{"formula": "Li3 O12 Sn1 V4", "sg": "P1, triclinic", "case": "Mössbauer hyperfine parameters of 119Sn", "xc": "DFT (r2SCAN)", "Sn isomer shift relative to CaSnO3 or SnO2 [mm/s]": 0.28, "quadrupolar splitting for Sn [mm/s]": -0.49, "principal EFG component Vzz at the Sn site [×10²¹ V/m²]": 5.57, "electric field gradient asymmetry η at the tin nucleus": 0.59}
{"formula": "Ag2 S4 Sc1 Y1", "sg": "P2/m, monoclinic", "xc": "DFT (r2SCAN)", "conduction-band density-of-states effective mass [m_e]": 3.0, "effective density of states at the conduction band edge at 300 K [per cm³]": 1.3e+20, "energy offset of the second conduction band from the first [eV]": 0.03, "mh [m_e]": 0.59, "density of states effective mass of holes [m_e]": 1.6, "effective density of states at the valence band edge at 300 K [per cm³]": 5.1e+19}
{"formula": "Mg3Al2N4", "sg": "C2/c", "xc": "DFT (r2SCAN)", "11 component of the elastic stiffness tensor in Voigt notation [GPa]": 181, "12 component of the elastic stiffness tensor in Voigt notation [GPa]": 123, "13 component of the elastic stiffness tensor in Voigt notation [GPa]": 69.9, "22 component of the elastic stiffness tensor in Voigt notation [GPa]": 287, "23 component of the elastic stiffness tensor in Voigt notation [GPa]": 129, "33 component of the elastic stiffness tensor in Voigt notation [GPa]": 215}
{"formula": "Cd1 Ce1 Te3 Tl1", "sg": "Cmcm, orthorhombic", "xc": "r2SCAN+rVV10", "per-atom electron population of the occupied Cd(4d) states": 10, "occupied Cd 4d band centre relative to the VBM [eV]": -9.03, "per-atom electron population of the occupied Te(5s) states": 1.8, "occupied Te 5s band centre relative to the VBM [eV]": -10.87, "per-atom electron population of the occupied Te(5p) states": 4.6, "occupied Te 5p band centre relative to the VBM [eV]": -2.21}
{"formula": "Sr2Pt3GaGe4", "sg": "P-4m2", "xc": "DFT (r2SCAN)", "enthalpy of formation [eV/atom]": -0.76}
{"formula": "Ir2 Mg2 Sn1", "sg": "C2/c, monoclinic", "case": "Mössbauer hyperfine parameters of 119Sn", "xc": "DFT (r2SCAN)", "Sn isomer shift relative to CaSnO3 or SnO2 [mm/s]": 1.72, "quadrupolar splitting for Sn [mm/s]": 2.03, "principal EFG component Vzz at the Sn site [×10²¹ V/m²]": -24.2, "electric field gradient asymmetry η at the tin nucleus": 0.30}
{"formula": "Ge1 Mg2 N4 Sn1", "sg": "Pmn21, orthorhombic", "xc": "DFT (r2SCAN)", "per-atom electron population of the occupied Ge(4p) states": 1.2, "occupied Ge 4p band centre relative to the VBM [eV]": -3.60, "per-atom electron population of the occupied N(2p) states": 4.6, "occupied N 2p band centre relative to the VBM [eV]": -2.11}
{"formula": "Co1 La3 O6 S3 W1", "sg": "P63/m, hexagonal", "xc": "DFT (r2SCAN)", "bulk modulus [GPa]": 115}
{"formula": "C1 Co2 P1 Sc1", "sg": "Cmcm, orthorhombic", "xc": "DFT (r2SCAN)", "CIE L*": 77, "CIELAB a*": 0.00, "color parameter b*": 5, "chroma C*": 5}
{"formula": "Pt4 Si3 Sn1 Y2", "sg": "P-4m2, tetragonal", "xc": "DFT (r2SCAN)", "interband contribution to ε2 at 3 eV": 10, "interband contribution to ε2 at 5 eV": 8.8}
{"formula": "V4AlC2As", "sg": "P-6m2", "xc": "DFT (r2SCAN)", "interband contribution to ε2 at 3 eV": 14, "interband contribution to ε2 at 5 eV": 15}
{"formula": "NaH2AsO4·H2O", "sg": "P212121, orthorhombic", "xc": "DFT (r2SCAN)", "effective hole mass parallel to a [m_e]": 11, "hole effective mass along b [m_e]": 33, "c-axis hole mass mh,c [m_e]": 49}
{"formula": "Ce3 Li1 Pa3 S8", "sg": "R-3m, rhombohedral", "xc": "DFT (r2SCAN)", "per-atom electron population of the occupied S(3p) states": 4.4, "mean energy of the filled sulfur 3p states measured from the Fermi level [eV]": -4.41}
{"formula": "Ce1 Na2 Se4 Sn1", "sg": "P2/m, monoclinic", "xc": "hybrid DFT (HSE06)", "max abs(m) in Ce atomic spheres [μ_B]": 1.00}
{"formula": "Co2 Hf2 Mn1", "sg": "Immm, orthorhombic", "xc": "DFT (r2SCAN)", "ħω_p [eV]": 3.09, "Fermi velocity vF (rms) [×10⁵ m/s]": 2.92, "ρ0λ product [×10⁻¹⁶ Ω m²]": 16.0, "smallest principal plasma frequency [eV]": 2.51, "plasma frequency along the direction where it is highest [eV]": 3.77, "ρλ product along the best axis [×10⁻¹⁶ Ω m²]": 10.8}
{"formula": "ZnFe(O2)F5", "sg": "Imma", "xc": "r2SCAN+U", "smallest oxygen–oxygen separation d_min [Å]": 1.20, "NN Fe–F separation [Å]": 1.93, "NN Zn–F separation [Å]": 1.94}
{"formula": "Np1 O6 Pa1 Tl2", "sg": "I4/mmm, tetragonal", "xc": "DFT (r2SCAN)", "enthalpy of formation [eV/atom]": -2.75}
{"formula": "Al1 Ba1 Pd1 Pt1", "sg": "R3m, rhombohedral", "xc": "DFT (r2SCAN)", "CIE L*": 77, "CIELAB a*": 1, "color parameter b*": 9, "chroma C*": 9}
{"formula": "Ba3 Bi2 Ge2", "sg": "Immm, orthorhombic", "xc": "r2SCAN+rVV10", "average QTAIM atomic volume of Ba [Å^3]": 31.7, "average QTAIM atomic volume of Ge [Å^3]": 31.4, "average QTAIM atomic volume of Bi [Å^3]": 49.4}
{"formula": "Li3 Np2 Rh1 Se6", "sg": "C2/m, monoclinic", "xc": "DFT (r2SCAN)", "conduction-band density-of-states effective mass [m_e]": 0.88, "effective density of states at the conduction band edge at 300 K [per cm³]": 2.1e+19, "separation between the lowest conduction band and the next one of the same spin [eV]": 0.25, "spin splitting between the conduction band edges [eV]": 0.16, "mh [m_e]": 2.0, "density of states effective mass of holes [m_e]": 2.2}
{"formula": "Cu2 Mn3 O24 P6 V1", "sg": "P1, triclinic", "xc": "r2SCAN+U", "mean atomic volume [Å³/atom]": 11.8}
{"formula": "Ir1 Ni1", "sg": "P-6m2, hexagonal", "xc": "DFT (r2SCAN)", "per-atom electron population of the occupied Ni(3d) states": 8.7, "mean energy of the filled nickel 3d states measured from the Fermi level [eV]": -2.32, "per-atom electron population of the occupied Ir(5d) states": 7.9, "mean energy of the filled iridium 5d states measured from the Fermi level [eV]": -3.72}
{"formula": "Mg3 Pd4 Zr1", "sg": "P4/mmm, tetragonal", "xc": "DFT (r2SCAN)", "remark": "elastically unstable", "ρ_calc [g/cm³]": 7.47}
{"formula": "Ag1 Co2 Zn9", "sg": "P4/mmm, tetragonal", "xc": "DFT (r2SCAN)", "average Bader charge of Co [e]": -0.14, "average Bader charge of Ag [e]": -0.36, "average Bader charge of Zn [e]": 0.07}